First-principles data

Crystal & Space group & Functional & Result \\
\hline
IrMn2Te6 & No. 162 & r2SCAN+rVV10 & resistivity × MFP, worst axis 46.9 ×10⁻¹⁶ Ω m² \\
PdNa2RbO2 & No. 58 & r²SCAN & average QTAIM atomic volume of Rb 26.3 Å3; average QTAIM atomic volume of Na 9.3 Å3; average QTAIM atomic volume of Pd 30.1 Å3; average QTAIM atomic volume of O 18.8 Å3 \\